Computed values

Within derived from HSE06, and from the study of doping limits (r²SCAN+rVV10, against HSE06's band edges), Mg2HgZn2Se5 (I-4m2) is found to have a span between the two doping limits of 1.74 eV.
Within r²SCAN+rVV10, Li2Mg2Hg3Al2S9 (Cm) is found to have an energy of formation of -1.07 eV per atom.
Within DFT (r2SCAN), Ni6GaGe2Sb (P3m1) is found to have an energy of formation of -0.26 eV per atom.
Within DFT (r2SCAN), the (110) surface of Cs2MgGe (Cmcm) is found to have a surface energy of 0.24 J/m².